formula & case & method & remark & base-10 logarithm of the reverse rate coefficient in s⁻¹ at 400 °C \\
\hline
bare TiN(100) & reaction [C8H17S]* + MoO2Cl2 → Cl* + [C8H17S]MoO2Cl* at a full inhibitor layer of 1-octanethiol (bound by OctSH → C8H17S* + ½ H2; 5.6 per nm²), less one molecule per cell,, 1.78 nm² cell, gas at 10 Pa & transition-state theory on optB88-vdW//r2SCAN+rVV10 & not checked against measurements; from a constrained structure, not a true saddle; in the adsorbed product the ligand only bridges to the surface; other bonds change too; the reference layer relaxed to a lower form; the top may be a constrained point on the way into the layer; the top of the way in, as none of the reaction's own was located; with estimated vibrations & -3.4 \\